- Li3 S8 Sc3 Si1 in R-3m: HSE06 hybrid DFT calculated band gap 1.61 eV
- As1 Ba1 Mg1 P1 Sr1 in Cmc21: HSE06 hybrid DFT calculated band gap 1.85 eV
- Pd7Pt in Fm-3m: HSE06 hybrid DFT calculated band gap 0.00 eV
- Ag1 Al11 O17 in Cmcm: r2SCAN meta-GGA calculated band gap 3.75 eV